Ge2Te3 in P-1, triclinic | r2SCAN | electronic permittivity by r2SCAN 8.57
AgCd2AlS4 in I-42m, tetragonal | PBEsol | bulk modulus 67 GPa
Co4Pd3 in I4/mmm | r2SCAN | formation energy 0.03 eV/atom
Ti2NbMo2 in R-3m, (11-20) surface | the study of adsorption in BEEF-vdW (on RPBE's structures) | spread of the adsorption energy of H over BEEF-vdW's ensemble 0.05 eV
Ba3Al3N5 in P-1, (10-1) surface | r2SCAN | surface energy 0.54 J/m2
K2TeO4 in P21/c | HSE06 | calculated least direct gap 4.76 eV | calculated band gap with spin-orbit coupling 4.73 eV
Ge2TcSi21O48 in P1, triclinic | r2SCAN | density 2.89 g/cm³ | energy above competing phases 56 meV/atom | cohesive energy 6.26 eV/atom
TlNiS in P21/c, monoclinic | LDA | bulk modulus 44 GPa
Sc3S4 in I4/mmm, tetragonal | r2SCAN+rVV10 | bulk modulus 92 GPa
CdInAsS in R3m | a search for surface states (r2SCAN+rVV10) (remark: may differ on a face or cut of like energy) | calculated reach of empty surface states into the gap 0.00 eV | calculated reach of filled surface states into the gap 0.00 eV | calculated part of the gap that surface states fill 0.00 eV
Cu2InO4 in I41/a | r2SCAN | density 7.04 g/cm³ | energy above competing phases 2 meV/atom | cohesive energy 4.18 eV/atom
SrSn3O4 in P-62c, hexagonal, (11-20) facet | r2SCAN | surface energy 0.47 J/m2
HfTa2N4 in Cmcm, orthorhombic | r2SCAN | elongation of the equilibrium shape 1.15 | flatness of the equilibrium shape 1.12 | share of the equilibrium shape on its main form of face 38.2 % | mean surface energy of the equilibrium shape 1.60 J/m² | formation energy of a 5 nm particle -1.291 eV per atom | sphericity of the equilibrium shape 0.90
Ga7Te10 in R32, rhombohedral, interstitial zinc atom (Zn_i) | r2SCAN+rVV10, against HSE06's band edges | defect's donor level, below the conduction-band bottom 0.63 eV | defect's deepest level, from the nearer band edge 0.63 eV
GdPtSn in P-62m, hexagonal, (20-21) facet | r2SCAN | surface energy 1.17 J/m2
Li2BaBi2 in P4/nmm | r2SCAN+rVV10 | magnetic moment 0.00 μB/atom
Cr3Si-type V3Ni | r2SCAN+rVV10 | density 7.09 g/cm³ | energy above competing phases -40 meV/atom | cohesive energy 5.10 eV/atom | states at Fermi level 0.98 per eV per atom
ZrNb2N4 in Cmcm, orthorhombic | r2SCAN | surface energy of the lowest termination of the easiest face at the N-rich limit 1.11 J/m² | work function of the lowest termination of the easiest face at the N-rich limit 3.93 eV
HfW23N48 in C222, orthorhombic | r2SCAN | volume 21.0 Å³/atom
YRh3 in P63/mmc | r2SCAN (remark: −0.95 eV on another face) | adsorption energy of O by r2SCAN -1.84 eV
LaCdPO in R-3m, rhombohedral | HSE06 | formation energy -1.90 eV/atom
Fe4Ti2O9 in P1, triclinic | r2SCAN+U | bulk modulus 192 GPa
Ca2Hf7O16 in R-3, interstitial F | r2SCAN (remark: with the framework broken) | binding energy of one added F atom 0.95 eV
Nb5V2 in I4/mmm, (112) surface | r2SCAN | work function 4.07 eV